Calculated properties

With GGA-PBEsol, we obtain for Y3Ru2In (space group P4/mmm) a lowest optical phonon at the zone centre (negative if imaginary) of 65.59 cm⁻¹. Calculations on Lu4Pd5In (space group P4/mmm) with SevenNet-l3i5 (machine-learned potential) yield a lowest optical phonon at the zone centre (negative if imaginary) of 25.38 cm⁻¹.